{"compound": "gas-phase dissociative ionization e⁻ + BH2(NMe3) → BH2 + NMe3⁺ + 2 e⁻", "method": "PBE0-D3(BJ)//ωB97X-D3(BJ)", "remark": "not checked against measurements", "thermodynamic threshold energy at 0 K [eV]": 9.31}
{"compound": "HfO2 on SiO2/Si(110)", "system": "O atom (bonded to 2 Si at 1.62 to 1.65 Å with an angle of 138°; 3.3 Å from the defect's centre; 0.7 Å into the amorphous SiO2 from the Si/SiO2 interface at the channel's upper face) at a Si dangling bond (backed by three Si, a centre of the Pb family) (charge +1; 1.1 Å into the Si from the Si/SiO2 interface at the channel's upper face) in a stack", "method": "PBEsol ΔSCF on HSE06 geometries", "remark": "atoms' shifts narrowly missed their lab check; one small model of the interface", "O 1s XPS peak shift on the binding-energy scale, measured from the mean position inside the defect-free amorphous SiO2 covering the top of the channel [eV]": -0.17, "initial-state part of the O 1s shift (relative to the mean line inside the amorphous SiO2 on the channel's upper face without the defect) [eV]": 0.51, "final-state (screening) part of the O 1s shift (relative to the mean line inside the amorphous SiO2 on the channel's upper face without the defect) [eV]": -0.68}
{"compound": "reaction Al(CH3)2(Cp)* → Al(CH3)2* + (Cp)* on Al/Rh-terminated RhAl(110)", "method": "harmonic transition-state theory on r2SCAN+rVV10//rev-vdW-DF2", "remark": "the same calculation in rev-vdW-DF2 missed its lab check on barriers; only an estimate, as no saddle converged", "200 °C forward rate constant, log10(k/s⁻¹)": 9.3, "300 °C forward rate constant, log10(k/s⁻¹)": 10.1, "400 °C forward rate constant, log10(k/s⁻¹)": 10.7, "log10 of the backward rate constant in site⁻¹ s⁻¹ at 300 °C and unit coverages": 9.9, "log10 of the reaction probability per incident gas molecule at 300 °C": 0.0}
{"compound": "hydroxylated m-ZrO2(-111), bridging OH coverage 4.5 nm⁻²", "system": "tetrakis(dimethylamido)hafnium adsorbed on a full inhibitor layer of aniline (bound by aniline + OH* → C6H6N* + H2O; 2.3 per nm²), less one molecule per cell,, 1.33 nm² of surface per supercell", "method": "rev-vdW-DF2//r2SCAN+rVV10", "remark": "not checked against measurements", "molecular adsorption energy (negative if bound) [eV]": -0.91}
{"compound": "the aqueous reaction Si(NH2)(NHSiH3)3 + H2O → SiH3(NH2) + Si(OH)(NH2)(NHSiH3)2", "system": "undissociated molecules at 1 mol/L in pure water, no explicit solvent", "method": "PBE0-D3(BJ)/SMD//B3LYP-D4", "remark": "checked against only a few measurements", "ΔG_rxn at 25 °C [kJ/mol]": -34.1}
{"compound": "La-doped polar orthorhombic HfO2 (Pca2₁) with La on 6.25% of cation sites and charge-compensating vacancies on 1.56% of O sites", "system": "zero stress, one Hf30La2O63 SQS supercell, coherent switching, oxygen moving across the cation planes, Pbcm pathway", "method": "DFT (LDA)", "remark": "not checked against measurements", "polarization reversal barrier [meV per formula unit]": 150.8, "total energy change on polarization reversal with the dopant configuration frozen [meV per formula unit]": 5.1, "half of the polarisation reversal 2P_s along the c-axis [μC/cm²]": 66.2}
{"compound": "TMS-functionalized α-cristobalite SiO2(101) with 2.4 O-TMS and 2.4 OH per nm²", "system": "C atom (in a molecule with no bond to the surface; bonded to O and 2 C; one of 2 alike) of intact adsorbed acetylacetone (enol), coverage 0.61 × 10¹⁴ cm⁻²", "method": "r2SCAN+rVV10", "remark": "one of several forms of this termination; at best metastable, as a reacted form is lower", "C–O bond length [Å]": 1.27, "shortest C-C bond distance [Å]": 1.42, "d_max(C–C) [Å]": 1.48, "height relative to the topmost heavy atom of the surface before adsorption [Å]": -0.5}
{"compound": "gaseous BMe", "system": "name: methylboron", "method": "ωB97M-V without VV10//ωB97X-D3(BJ)", "net dipole moment [D]": 2.78}
{"compound": "the gas-phase reaction TaCl5(PMe3) → TaCl5 + PMe3", "method": "ωB97M(2)//PBE0-D3(BJ)", "remark": "not checked against measurements", "BDE_298 [kJ/mol]": 137.4}
{"compound": "amorphous In-Ga oxide (In:Ga = 3:1)", "system": "O atom (bonded to 2 In and 2 Ga; to 3 In and 1 Ga without the defect; 2.39 Å from the defect) at interstitial H (charge -1; as H on metal; nearest metals In at 1.7 Å, Ga at 2.3 Å, In at 3.0 Å, Ga at 3.2 Å and Ga at 3.2 Å)", "method": "DFT (r2SCAN)", "remark": "such values missed their lab check; a learned potential made the glass; the structure isn't a minimum in HSE06; usually not the lowest form at this charge; includes a lasting rearrangement of the glass", "¹⁷O C_Q [MHz]": -1.99, "electric-field-gradient (EFG) asymmetry η": 0.55}
{"compound": "amorphous In-Zn-O with In:Zn = 1:3", "system": "Zn atom (bonded to 4 O at 1.87 to 2.28 Å), defect-free quenched configuration #4", "method": "LAK on r2SCAN geometries", "remark": "such values missed their lab check; a learned potential made the glass", "zinc-67 quadrupolar coupling C_Q [MHz]": 41.5}
{"compound": "gas-phase dissociative ionization e⁻ + GaMe2Ph → GaMe2 + Ph⁺ + 2 e⁻", "method": "B2GP-PLYP-D3(BJ)//ωB97X-D3(BJ)", "remark": "not checked against measurements", "thermodynamic threshold energy at 0 K [eV]": 11.98}
{"compound": "a free-standing (001) film of 6 cation layers cut from brookite (Pbca) TiO2", "system": "indexed on a 9.2 × 5.4 × 5.1 Å cell, bare", "method": "r2SCAN+rVV10", "remark": "not checked against measurements", "γ_surf (mean of both faces) [J/m2]": 1.41, "magnitude of the vacuum-level step across the film [eV]": 0.00}
{"compound": "the reaction Ru(acac)2* + O* → Ru(CH3C(O)CHC(CH2)O)(acac)* + OH* on Ru(0001)", "system": "acac: acetylacetonate", "method": "rev-vdW-DF2", "remark": "this method puts whole depositions too far uphill", "reaction energy at infinite separation of the adsorbed species [eV]": 0.06}
{"compound": "TiO2 (anatase, 16 f.u.) with Ti partially replaced by 1 Sc and 1 V", "system": "lowest-energy configuration found, zero stress, space group P1, axes of the ideal anatase cell with a ≤ b", "method": "DFT (LDA)", "remark": "not checked against measurements; the cell is polar, so this may be a frozen ferroelectric's response; includes local shifts around the defects", "ionic polarisation using formal charges [μC/cm²]": 4.4}
{"compound": "bare a-InGaZnO4 surface", "system": "surface O atom (bonded to Ga, Zn and In, and to In of the adsorbate; 1.8 Å below the adsorbate-free surface's top heavy atom) beside intact adsorbed InCl3, coverage 0.86 × 10¹⁴ cm⁻²", "method": "r2SCAN ΔSCF on r2SCAN+rVV10 geometries", "remark": "its lab check passed, but had no case like this; one small patch, and a learned potential made the glass", "O 1s BE (vs. E_vac of the adsorbate-free surface, one-point calibration to experiment) [eV]": 536.49, "XPS chemical shift of O 1s from the substrate component [eV]": 0.46, "O 1s initial-state shift vs. the substrate line [eV]": 0.53, "O 1s final-state shift vs. the substrate line [eV]": -0.07}
{"compound": "wurtzite Al0.75Sc0.25N with Zn on 18.8% of the cation sites and compensating vacancies on 6.25% of the N sites", "system": "σ = 0, Al27Sc12Zn9N45 SQS (one configuration), homogeneous P reversal, wurtzite → h-BN-like → inverted wurtzite", "method": "DFT (LDA)", "remark": "the same calculation in r2SCAN+rVV10 missed its lab check; real films switch at far lower fields", "intrinsic E_c from the steepest slope of the path (forward) [MV/cm]": 9.4, "intrinsic coercive field from the maximum slope of the switching path, backward [MV/cm]": 11.1}
{"compound": "Ta4AlC3", "space_group": "P63/mmc", "system": "r2SCAN structure", "method": "DFT (r2SCAN)", "(ρ₀λ)_a, constant mean free path [×10⁻¹⁶ Ω m²]": 15.8, "ρλ along the c axis at constant λ [×10⁻¹⁶ Ω m²]": 22.1, "ρ_0λ from the directionally averaged conductivity in the constant-mean-free-path approximation [×10⁻¹⁶ Ω m²]": 17.5}
{"compound": "4H-silicon carbide", "space_group": "No. 186", "system": "As substitutional on Si paired with O at an interstitial site (As_{Si}–O_{i}), 4H polytype, charge -1, on the Si site with 4 C at 1.88 to 1.89 Å, atom: C with 3 Si at 1.84 to 1.97 Å, 1 As at 1.94 Å and 1 O at 2.35 Å, 1.9 Å from the defect", "method": "DFT (r2SCAN)", "ground-state Bader charge of C [e]": -2.17, "shift in the QTAIM atomic charge of C from its value in the defect-free crystal [e]": 0.56}
{"compound": "loss of one Cl atom from adsorbed SiCl3 to the surface, forming SiCl2* and Cl*, on Si-terminated TiSi2 (C54) (111)", "method": "r2SCAN+rVV10//rev-vdW-DF2", "remark": "the same calculation in rev-vdW-DF2 missed its lab check", "barrier height from the adsorbed reactant to the transition state [eV]": 0.22}
{"compound": "Al-doped polar orthorhombic ZrO2 (Pca2₁) with Al on 6.25% of cation sites and charge-compensating vacancies on 1.56% of O sites", "system": "zero external stress, random alloy modelled by one Zr30Al2O63 SQS", "method": "DFT (LDA)", "remark": "not checked against measurements", "bulk modulus (Voigt–Reuss–Hill average) [GPa]": 203, "shear modulus G (VRH) [GPa]": 81}
{"compound": "Cr(CO)6 on the bare p(2×2)-reconstructed Si(100) surface with buckled dimers", "system": "adsorbed without dissociation, 0.85/nm²", "method": "r2SCAN+rVV10", "Bader net charge on the adsorbed molecule or its fragments [e]": -1.58, "ΔE_vac on adsorption [eV]": -0.07}
{"compound": "titanium trialuminide", "space_group": "No. 139", "system": "vacancy-assisted Fe migration, substitutional on the Al site, paired with V_Al", "method": "DFT (r2SCAN)", "Bader charge of Fe in the lowest-energy configuration [e]": -0.60, "μ(Fe) in the lowest-energy state [Bohr magnetons]": 2.91, "defect-induced volume change upon relaxation, lowest-energy state [Å3]": -3.8, "shortest Fe-Ti distance in the lowest-energy state [Å]": 2.67, "shortest Fe-Al distance in the lowest-energy state [Å]": 2.79}
{"compound": "wurtzite AlN co-doped with Ca (16.7% of cation sites) and Zr (16.7% of cation sites)", "system": "(0001) film, 0% biaxial strain, one Al32Ca8Zr8N48 SQS", "method": "r2SCAN+rVV10", "average effective coordination number of Al": 3.9, "average bond length of Al [Å]": 1.911, "average effective coordination number of Ca": 4.0, "average bond length of Ca [Å]": 2.281, "average effective coordination number of Zr": 4.0, "average bond length of Zr [Å]": 2.067}